| Crystal | Symmetry | Case | Method | Remark | Result |
|---|---|---|---|---|---|
| monoclinic TaNb4 | No. 12 | - | r2SCAN | - | density of states within about 0.2 eV of the Fermi energy 1.407 states/eV per atom |
| monoclinic PdFe4 | No. 12 | - | PBEsol | doubtful: it relaxed to a cell whose proportions differ from the given one's by over 8% | density of states within about 0.2 eV of the Fermi energy 0.771 states/eV per atom; electron spin polarization in an energy window around E_F -43.84 %; largest local spin magnetic moment μ_spin 2.597 μ_B |
| rhombohedral Ga2SSe2 | No. 160 | - | LDA | - | density of states within about 0.2 eV of the Fermi energy 0.253 states/eV per atom |
| cubic ZrPd3 | No. 221 | keeping the YPd3 lattice | PBEsol | - | density of states within about 0.2 eV of the Fermi energy 0.531 states/eV per atom; mean magnitude of the group velocity on the Fermi surface 2.193 10⁵ m/s; isotropic Poisson ratio (VRH) 0.288; speed of sound (longitudinal, polycrystalline) 4.779 km s⁻¹; polycrystalline transverse sound velocity 2.607 km s⁻¹; Θ_D (elastic) 338.8 K |
| Pd4Ag2Hg | Immm | - | r2SCAN-L | - | density of states within about 0.2 eV of the Fermi energy 0.640 states/eV per atom |
| A15 Mo3Pt | - | - | PBEsol | doubtful | density of states within about 0.2 eV of the Fermi energy 0.904 states/eV per atom |
| hexagonal Co6BGa2 | No. 189 | spin-paired calculation | r2SCAN | - | density of states within about 0.2 eV of the Fermi energy 1.697 states/eV per atom; relative energy (reference: run with ferromagnetic initial moments) 260.6 meV per Co atom |
| orthorhombic ZrTiSi3 | No. 65 | - | HSE06 | - | density of states within about 0.2 eV of the Fermi energy 0.378 states/eV per atom |